DFT results

[PET-OMat-S+D3(BJ) (machine-learned potential)] lithium aluminum gallium sulfide (Li3AlGa2S6) (C2), nanosheet, 1 layer: cleavage energy = 0.34 J/m2
[r2SCAN+SOC] R8 Ge (R-3), substitutional P impurity (PGe) (site 2 of 2), 1 in 32: density of states within about 0.4 eV of the Fermi level = 0.166 states/eV per atom
[DFT-r2SCAN] tetragonal YOF(1 0 0) surface (P4/nmm), 3.8 Å film: surface energy = 0.99 J/m2
[DFT-PBE] half-Heusler TiPtGe (F-43m): volume = 17.9 Å³/atom
[DFT-PBE] NiSiAs (F-43m), Sn substitutional on Si (SnSi), 1 in 8: density of states within about 0.4 eV of the Fermi level = 0.538 states/eV per atom
[DFT-PBEsol] Co6Pd intermetallic (C2/m), (1 0 0) facet, 11.8 Å film: density of states within about 0.2 eV of the Fermi level = 1.163 states/eV per atom, spin polarisation near the Fermi level = -77.05 %, largest spin moment on one atom = 2.002 μB
[DFT (LDA)] YCBr (C2/m), nanosheet, 2 layers: density of states within about 0.2 eV of the Fermi level = 0.268 states/eV per atom
[HSEsol] zinc blende InP(1 1 0) surface (F-43m), 8.4 Å film: computed smallest direct gap = 1.897 eV; vs experimental value: bulk InP (cubic (-43m), F-43m): band gap = 1.35 eV
[PBE+D3] InGaPAs(0 1 0) surface (Cm), 10.3 Å film: computed smallest direct gap = 1.069 eV
[DFT-PBEsol] gallium tin oxide (Ga4SnO8) (C2/m), Cl substitutional on O (ClO) (next to 1 Ga and 2 Sn), 6.25% Cl: lattice constant a = 12.21 Å, lattice constant b = 3.134 Å, lattice constant c = 9.892 Å, mean distance from the doped site to its 3 nearest neighbours = 2.569 Å, change in volume per atom = 3.445 %
[DFT-r2SCAN] Cd(0 0 1) surface (I4/mmm), 13.1 Å film: mean distance to the nearest neighbour = 2.964 Å, distance between the film's outermost nuclei = 11.65 Å, shortest distance between two atoms = 2.898 Å
[PET-OMAD-S (machine-learned potential)] indium gallium phosphide (InGa2P3) (I-4m2), (1 0 0) facet, 7.9 Å film: surface energy = 0.79 J/m2
[DFT-PBE] zirconium tungsten titanium carbide (ZrW2TiC4) (C2/m), (0 1 0) facet, 6.2 Å film: mean distance to the nearest neighbour = 2.074 Å, distance between the film's outermost nuclei = 4.754 Å, shortest distance between two atoms = 1.979 Å
[DFT-PBEsol] tantalum niobium boride (TaNbB2) (Amm2), (0 1 0) facet, 4.9 Å film: density of states within about 0.2 eV of the Fermi level = 0.741 states/eV per atom
[DFT-PBEsol] PtNiGeSi(0 1 0) surface (P2_1/m), 7.1 Å film: density of states within about 0.2 eV of the Fermi level = 0.516 states/eV per atom
[DFT (LDA)] manganese antimonide (MnSb), slab model of the (10-10) surface, about 10 Å thick: density of states within about 0.2 eV of the Fermi level = 0.994 states/eV per atom, spin polarisation near the Fermi level = -29.44 %, largest spin moment on one atom = 2.936 μB
[DFT-PBEsol] GeSiC2(11-20) surface (R3m), 6.3 Å film, hydrogen-capped: electron affinity = 2.40 eV
[PET-OMat-S (machine-learned potential)] tantalum niobium carbide (Ta3NbC3) (R3m): shear modulus (Hill average) = 104.4 GPa, Young's modulus (Hill average) = 276.2 GPa, elastic constant C11 = 452.4 GPa, elastic constant C12 = 147.4 GPa, elastic constant C13 = 177.4 GPa, elastic constant C33 = 436.6 GPa
[DFT-PBE] hafnium zirconium nitride (HfZr3N4) (Pmmm), C substitutional on N (CN) (site 3 of 3), 1 in 16: substitution energy = 1.30 eV
[PBE+D3(BJ)] In3Se2S (Cm): hole mass (harmonic mean over directions) = 0.156 m_e
[PET-OMAD-S (machine-learned potential)] Pb4SeTe3 (R-3m), neutral Se vacancy, 32-atom cell, from the pure elements: defect formation energy = 1.99 eV
[optB88-vdW] 1T-PdTe2(10-10) surface, 10.5 Å film: density of states within about 0.2 eV of the Fermi level = 0.304 states/eV per atom
[PBE+rVV10L] Ta4C3P (Pm-3m): density of states within about 0.4 eV of the Fermi level = 0.375 states/eV per atom
[DFT-PBEsol] barium lanthanum tantalum oxide (Ba2LaTaO6) (C2/m), (0 1 0) facet, 6.1 Å film: electron affinity = 1.63 eV
[PBE+D3(BJ)] LiBGeO4 (I-4), under -1.2% of biaxial strain in the (001) plane: computed widest gap near the Fermi level = 4.744 eV, computed gap between filled and empty levels = 4.744 eV
[DFT-PBEsol] lithium zinc germanide (Li2ZnGe) (F-43m), (1 1 0) facet, 8.6 Å film: density of states within about 0.2 eV of the Fermi level = 0.102 states/eV per atom
[DFT-r2SCAN] TaTiGeSi3 (C2): energy of mixing from Ti2GeSi3 and Ta2GeSi3 in the C2 structure = -15.08 meV/atom
[DFT-PBEsol] tin germanide (SnGe) (P3m1), (11-20) facet, 4.3 Å film, hydrogen-capped: computed band gap = 1.46 eV
[DFT (LDA)] Hf3Zr5C2N6 (Pm): density of states within about 0.4 eV of the Fermi level = 0.278 states/eV per atom
[DFT-PBEsol] scandium gallium aluminum nitride (ScGaAlN3) (P3m1), (11-20) facet, 6.1 Å film (remark: doubtful: it includes the strain energy of another functional's geometry): surface energy = 2.33 J/m2
[DFT (LDA)] TiSnSe4 (P-3m1), neutral Sn vacancy, 24-atom cell: density of states within about 0.4 eV of the Fermi level = 0.352 states/eV per atom
[DFT (LDA)] Hf2SSeTe2 (P3m1), neutral Hf vacancy (3-fold site), 24-atom cell: density of states within about 0.4 eV of the Fermi level = 0.246 states/eV per atom